Simulation summary

* Bi2O2Se (I4/mmm), +1.5% uniaxial strain along [001]: DFT-PBEsol mean transverse strain -0.282 %
* WMoSi2C4 (P3m1), +1% uniaxial strain along [0001]: DFT-r2SCAN mean transverse strain -0.269 %